Q: What does DFT-PBE give for platinum palladium silicide (PtPdSi₂) in Pmc2₁ (-3% biaxial (001) strain at constant perpendicular cell length) (remark: doubtful: the k-mesh, or the interpolation on it, may be too coarse)?
A: The density of states within about 0.2 eV of the Fermi level is 0.245 states/eV per atom.

Q: What does RPBE give for silver indium selenide (AgInSe₂) in P4/nmm?
A: The density of states within about 0.2 eV of the Fermi level is 0.283 states/eV per atom.

Q: What does AM05 give for alpha-Ta2C in P-3m1?
A: The density of states within about 0.2 eV of the Fermi level is 0.230 states/eV per atom and the mean Fermi velocity is 4.412 10⁵ m/s.

Task: estimate the DFT-PBEsol result for AuZn intermetallic in P6₃/mmc.
Answer: density of states within about 0.2 eV of the Fermi level 0.254 states/eV per atom

Q: What does DFT-r2SCAN give for PbGe7 in Pmm2 (+3% shear strain between [100] and [010])?
A: The density of states within about 0.2 eV of the Fermi level is 0.040 states/eV per atom, the energy relative to the unstrained cell is 2.169 meV/atom and the shear stress is 0.933 GPa.

Task: estimate the DFT-r2SCAN result for BInNP in P3m1.
Answer: density of states within about 0.2 eV of the Fermi level 0.184 states/eV per atom and mean Fermi velocity 9.997 10⁵ m/s

Q: What does optB86b-vdW give for CInNb₂ MAX phase (+1.5% biaxial (11-20) strain at constant perpendicular cell length)?
A: The density of states within about 0.2 eV of the Fermi level is 0.478 states/eV per atom.

Task: estimate the vdW-DF-C09 result for cubic Laves phase Ir₂Sc.
Answer: density of states within about 0.2 eV of the Fermi level 0.626 states/eV per atom

Task: estimate the DFT-r2SCAN result for Al₂As₂Sc₂TaV in Pm.
Answer: density of states within about 0.2 eV of the Fermi level 0.302 states/eV per atom

Q: What does DFT (LDA) give for a two-dimensional crystal of molybdenum telluride (MoTe₂) (uniaxial ΔL/L_0 = +0.75% along the in-plane direction orthogonal to a shortest lattice vector)?
A: The density of states within about 0.2 eV of the Fermi level is 0.217 states/eV per atom, the energy relative to the unstrained cell is 0.762 meV/atom and the uniaxial stress, positive in tension is 0.651 N/m.

Q: What does DFT-PBE give for PdPtSn₂ intermetallic in Pmn2₁?
A: The density of states within about 0.2 eV of the Fermi level is 0.248 states/eV per atom.

Q: What does r²SCAN+rVV10 give for Ba2CoWO6 in Fm-3m (remark: doubtful: the cells may be in different spin or electronic states, so their differences needn't come from the stated change)?
A: The density of states within about 0.2 eV of the Fermi level is 0.478 states/eV per atom.

Task: estimate the DFT-PBEsol result for CPbSnTi in P3m1 (at 4 GPa).
Answer: density of states within about 0.2 eV of the Fermi level 0.719 states/eV per atom

Task: estimate the DFT-r2SCAN result for Mg₄Ag₃Au intermetallic in Im-3m (-2.25% biaxial strain parallel to (001)).
Answer: density of states within about 0.2 eV of the Fermi level 0.268 states/eV per atom and mean in-plane stress, positive in tension -1.578 GPa

Q: What does DFT-PBE give for ZrTiC in R3m?
A: The density of states within about 0.2 eV of the Fermi level is 0.572 states/eV per atom, the mean Fermi velocity is 3.141 10⁵ m/s, the Drude plasma energy (mean over directions) is 3.495 eV, the Drude plasma energy (in the basal plane) is 3.802 eV, the Drude plasma energy (along c) is 2.784 eV and the resistivity times mean free path, ρλ (mean over directions) is 14.70 10⁻¹⁶ Ω m².

Q: What does DFT (LDA) give for AlAs₂Ga₃N₂ in Cmm2?
A: The density of states within about 0.2 eV of the Fermi level is 0.143 states/eV per atom.

Task: estimate the rVV10 result for FePd2 in P-3m1.
Answer: density of states within about 0.2 eV of the Fermi level 0.835 states/eV per atom, mean Fermi velocity 4.091 10⁵ m/s, spin polarisation near the Fermi level -65.46 % and largest spin moment on one atom 3.017 μB

Q: What does DFT-PBE give for Ni₃Ag₃In₂ intermetallic in R3m (at 20 GPa)?
A: The density of states within about 0.2 eV of the Fermi level is 0.474 states/eV per atom.

Task: estimate the DFT-r2SCAN result for V₂WTa intermetallic in Fm-3m.
Answer: density of states within about 0.2 eV of the Fermi level 1.239 states/eV per atom and mean Fermi velocity 4.818 10⁵ m/s

Task: estimate the LAK result for cobalt palladium silicide (CoPd₂Si₆) in Immm (at 2.5 GPa).
Answer: density of states within about 0.2 eV of the Fermi level 0.147 states/eV per atom

Q: What does DFT-PBEsol give for ZrTi3Si2Ge2 in Pm?
A: The density of states within about 0.2 eV of the Fermi level is 0.303 states/eV per atom.

Task: estimate the SCAN result for NiAl₇ intermetallic in P-6m2 (+2.25% biaxial (0001) strain at constant perpendicular cell length).
Answer: density of states within about 0.2 eV of the Fermi level 0.388 states/eV per atom

Task: estimate the DFT (LDA) result for MnCoPtNi intermetallic in Pmm2 (+0.5% biaxial strain parallel to (100)).
Answer: density of states within about 0.2 eV of the Fermi level 1.361 states/eV per atom, mean Fermi velocity 2.022 10⁵ m/s, spin polarisation near the Fermi level -4.02 % and largest spin moment on one atom 3.088 μB

Q: What does DFT-PBEsol give for AsMnPW in P3m1 (remark: not the ground state)?
A: The density of states within about 0.2 eV of the Fermi level is 0.572 states/eV per atom, the mean Fermi velocity is 3.465 10⁵ m/s, the spin polarisation near the Fermi level is 1.69 % and the largest spin moment on one atom is 1.906 μB.